Crystal	Symmetry	System	Method	Remark	Result
LuSbAs	C2	ε_[010] = +1.5%, uniaxial	PET-OMat-S (machine-learned potential)	-	total energy per atom referenced to zero strain 2.210 meV/atom; uniaxial stress (tension positive) 1.934 GPa
ordered Ge0.5Si0.5O2	C2	ε_[100] = +0.75%, uniaxial	PET-MAD-S 1.6 (machine-learned potential)	-	total energy per atom referenced to zero strain 0.175 meV/atom; uniaxial stress (tension positive) 0.505 GPa
Ni5AuSn2 intermetallic	Amm2	ε_[010] = -3%, uniaxial	PET-OMat-S (machine-learned potential)	-	total energy per atom referenced to zero strain 6.109 meV/atom; uniaxial stress (tension positive) -4.855 GPa
ordered Mg0.5Zn0.5S0.25Se0.75	P3m1	-0.5% isotropic strain within the (0001) plane	PBEsol	-	total energy per atom referenced to zero strain 0.439 meV/atom; ⟨σ∥⟩ (tension positive) -0.531 GPa
wurtzite GaSb	-	ε_[11-20] = +2.4%, uniaxial	r²SCAN	-	total energy per atom referenced to zero strain 4.331 meV/atom; uniaxial stress (tension positive) 2.031 GPa
ordered TaWSe2.5Te1.5	P3m1	-1.5% isotropic strain within the (0001) plane	PBE+D3(BJ)	-	total energy per atom referenced to zero strain 3.557 meV/atom; ⟨σ∥⟩ (tension positive) -1.981 GPa
AlB2-type TaB2	P6/mmm	-0.75% isotropic strain within the (0001) plane	PET-OMat-S (machine-learned potential)	-	total energy per atom referenced to zero strain 1.807 meV/atom; ⟨σ∥⟩ (tension positive) -4.110 GPa
BiSb3Te6	Cm	+3% biaxial strain parallel to (100), zero out-of-plane strain	PBE+D3(BJ)	-	total energy per atom referenced to zero strain 12.92 meV/atom; ⟨σ∥⟩ (tension positive) 1.975 GPa
parascandolaite (KMgF3)	-	+2% isotropic strain within the (001) plane	PBEsol	-	total energy per atom referenced to zero strain 4.242 meV/atom; ⟨σ∥⟩ (tension positive) 2.805 GPa
ordered W0.5Mo0.5S2	R3m	+2.25% isotropic strain within the (0001) plane	PET-OMat-S+D3(BJ) (machine-learned potential)	-	total energy per atom referenced to zero strain 14.02 meV/atom; ⟨σ∥⟩ (tension positive) 5.618 GPa
HfTa2Nb4N7	Cm	+0.5% biaxial strain in the (001) plane	PET-MAD-S 1.6 (machine-learned potential)	-	total energy per atom referenced to zero strain 0.785 meV/atom; ⟨σ∥⟩ (tension positive) 2.281 GPa
Al7P3As2Sb2	R3m	-4.5% isotropic strain within the (0001) plane	GFN1-xTB (tight binding)	-	total energy per atom referenced to zero strain 42.96 meV/atom; ⟨σ∥⟩ (tension positive) -7.307 GPa
cubic perovskite SrTiO3	-	-4.5% biaxial strain parallel to (111), zero out-of-plane strain	PET-MAD-S 1.6 (machine-learned potential)	-	total energy per atom referenced to zero strain 72.61 meV/atom; ⟨σ∥⟩ (tension positive) -24.25 GPa
Ge2Si3	C2/m	+2% biaxial strain in the (001) plane, other dimensions held	PET-MAD-S 1.6 (machine-learned potential)	-	total energy per atom referenced to zero strain 9.716 meV/atom; ⟨σ∥⟩ (tension positive) 3.509 GPa
Cs2PtI6	Fm-3m	-2.4% biaxial strain in the (001) plane	r²SCAN	-	total energy per atom referenced to zero strain 3.026 meV/atom; ⟨σ∥⟩ (tension positive) -0.492 GPa
Cd5HgS3Te3	P3m1	+2% isotropic strain within the (11-20) plane	MACE-MPA-0 (machine-learned potential)	-	total energy per atom referenced to zero strain 4.633 meV/atom; ⟨σ∥⟩ (tension positive) 1.170 GPa
AlB5N6	Cm	-3.6% biaxial strain parallel to (100), zero out-of-plane strain	LDA	-	total energy per atom referenced to zero strain 50.70 meV/atom; ⟨σ∥⟩ (tension positive) -37.04 GPa
Fe7Pd intermetallic	Cmmm	+2% [100] uniaxial strain, lateral dimensions fixed	CHGNet 0.3.0 (machine-learned potential)	-	total energy per atom referenced to zero strain 2.362 meV/atom; uniaxial stress (tension positive) 3.137 GPa
RuCo2NiSi8	Pmmm	+1.5% biaxial strain in the (001) plane	PBEsol	doubtful	total energy per atom referenced to zero strain 4.117 meV/atom
MoRu11 intermetallic	R32	ε_[1-100] = -0.5%, uniaxial	GFN1-xTB (tight binding)	-	total energy per atom referenced to zero strain 0.316 meV/atom; uniaxial stress (tension positive) -1.633 GPa
ordered Sc0.5In0.5N	P-6m2	ε_[0001] = +2.4%, uniaxial	PET-OMat-S (machine-learned potential)	-	total energy per atom referenced to zero strain 4.054 meV/atom; uniaxial stress (tension positive) 3.626 GPa
Hf3Ta3BC5	Cm	-0.8% isotropic strain within the (001) plane	PET-OMat-S (machine-learned potential)	-	total energy per atom referenced to zero strain 2.733 meV/atom; ⟨σ∥⟩ (tension positive) -4.585 GPa
potassium chromium oxide KCrO2	C2/m	+2% isotropic strain within the (100) plane	PET-OMat-S (machine-learned potential)	-	total energy per atom referenced to zero strain 6.113 meV/atom; ⟨σ∥⟩ (tension positive) 3.748 GPa
hexagonal GeSb4Te7	P-3m1	+2.4% biaxial strain parallel to (0001), zero out-of-plane strain	rev-vdW-DF2	-	total energy per atom referenced to zero strain 10.43 meV/atom; ⟨σ∥⟩ (tension positive) 2.096 GPa
PbZnSe2	R-3m	-2.4% biaxial strain in the (0001) plane	PBEsol	-	total energy per atom referenced to zero strain 8.106 meV/atom; ⟨σ∥⟩ (tension positive) -2.382 GPa
In3Al2As2Sb3	R3m	+2% biaxial strain in the (0001) plane	PET-OMat-S (machine-learned potential)	-	total energy per atom referenced to zero strain 6.934 meV/atom; ⟨σ∥⟩ (tension positive) 1.743 GPa
CsKH6SnO6	R3	+1% isotropic strain within the (0001) plane	MACE-MPA-0 (machine-learned potential)	-	total energy per atom referenced to zero strain 0.090 meV/atom; ⟨σ∥⟩ (tension positive) 0.107 GPa
PdCo	P-3m1	-3% biaxial strain in the (0001) plane, other dimensions held	PBE	not the ground state; doubtful	total energy per atom referenced to zero strain 35.59 meV/atom
tantalum indium sulfide TaInS2	P-6m2	ε_[1-100] = +0.5%, uniaxial	PET-OMAD-S (machine-learned potential)	-	total energy per atom referenced to zero strain 0.198 meV/atom; uniaxial stress (tension positive) 0.607 GPa
PtPdSi2	P21/m	+0.75% shear strain between [010] and [001]	SevenNet-l3i5 (machine-learned potential)	-	total energy per atom referenced to zero strain 0.092 meV/atom; τ 0.255 GPa
manganese telluride MnTe	P6_3/mmc	-1% isotropic strain within the (0001) plane	SevenNet-l3i5 (machine-learned potential)	doubtful: it relaxed to a cell whose proportions differ from the given one's by over 8%	total energy per atom referenced to zero strain 1.305 meV/atom; ⟨σ∥⟩ (tension positive) -0.902 GPa
Hf2P3I3	Pm	-1% isotropic strain within the (001) plane	PBE+D3(BJ)	-	total energy per atom referenced to zero strain 1.386 meV/atom; ⟨σ∥⟩ (tension positive) -0.729 GPa